Formula, Space group, Theory, Formation energy from the elements [eV atom⁻¹]
Nb2Te3O11, P21212, r²SCAN, -1.87
K2P2O5F2, C2/c, r²SCAN, -2.59
LiCaMgSiN3, No. 12, r²SCAN, -1.20
Zr2Sb, I4/mmm, r²SCAN, -0.74